| Compound | System | Method | Remark | Result |
|---|---|---|---|---|
| ZrO$_{2}$:Mg,Nb (6.25 and 12.5 cat%, respectively) in the monoclinic P21/c phase | σ = 0, single SQS configuration, Zr$_{26}$Nb$_{4}$Mg$_{2}$O$_{64}$ | PBEsol | not checked against measurements | theoretical band gap (counting any defect levels) 3.0 eV |
| Hf$_{0.5}$Zr$_{0.5}$O$_{2}$:Eu (Pca2₁, 6.25% cation-site substitution, 1.56% of O sites vacant for charge balance) | σ = 0, single SQS configuration, Hf$_{15}$Zr$_{15}$Eu$_{2}$O$_{63}$ | HSE06 on r2SCAN+rVV10 geometries | not checked against measurements; 4f levels left out | theoretical band gap (counting any defect levels) 4.9 eV |
| Ge-substituted ZnO in the rocksalt structure (cation-site occupancy: 2.08% Ge, 2.08% compensating vacancies) | σ = 0, single SQS configuration, Zn$_{46}$GeO$_{48}$ | PBEsol | the same calculation in HSE06 missed its lab check | theoretical band gap (counting any defect levels) 0.9 eV |
| Hf$_{0.5}$Zr$_{0.5}$O$_{2}$:Ba (Pca2₁, 3.12% cation-site substitution, 1.56% of O sites vacant for charge balance) | (001) film, -3% biaxial strain, Zr$_{16}$Hf$_{15}$BaO$_{63}$ SQS cell, homogeneous polarization switching via Pbcm with O crossing the cation planes | HSE06 on r2SCAN+rVV10 geometries | - | theoretical band gap (at the transition state) 5.2 eV |
| rs-Al$_{0.75}$Sc$_{0.25}$N with cation-site vacancy fraction 2.08% and N-site vacancy fraction 2.08%, both compensating | σ = 0, single SQS configuration, Al$_{35}$Sc$_{12}$N$_{47}$ | r2SCAN | the same calculation in HSE06 missed its lab check | theoretical band gap (counting any defect levels) 1.7 eV |
| rutile TiO$_{2}$ supercell (16 formula units) with 1 Lu substituting for Ti and 1 F for O | lowest-energy configuration found, relaxed to zero stress, space group Cm | DD-PBE0 on r2SCAN+rVV10 geometries | not checked against measurements; the rutile cell can't hold a distortion that may lower it; 4f levels left out | theoretical band gap 3.2 eV |
| ZrO$_{2}$:Ga (Pca2₁, 12.5% cation-site substitution, 3.12% of O sites vacant for charge balance) | in-plane lattice fixed to the polar phase's (001) plane at +2% biaxial strain, most stable orientation of this phase, one Zr$_{28}$Ga$_{4}$O$_{62}$ special quasirandom structure | HSE06 on r2SCAN+rVV10 geometries | not checked against measurements; the best-oriented polar phase is strongly distorted | theoretical band gap (counting any defect levels) 5.4 eV |
| cubic rocksalt (B1) AlN with magnesium and germanium substituting 25% and 25% of the cations, respectively | σ = 0, single SQS configuration, Al$_{24}$Mg$_{12}$Ge$_{12}$N$_{48}$ | HSE06 on r2SCAN+rVV10 geometries | this method missed its lab check | theoretical band gap (counting any defect levels) 3.6 eV |